Computed values

RPBE run on Fe (iron) (Im3̄m), substitutional Ta on the Fe site at the 1/2⟨111⟩ screw dislocation, Burgers vector 1/2⟨111⟩, line along ⟨111⟩, one defect per 7.4 Å of line (remark: functionals differ widely in iron) finished: Hirshfeld-projected atomic moment of tantalum at the dislocation core = 0.60 μB